Simulation summary

- CsNaPb2Br6 in R3, neutral Li interstitial, 30-atom cell, from the pure elements: DFT (r2SCAN) E_f -0.63 eV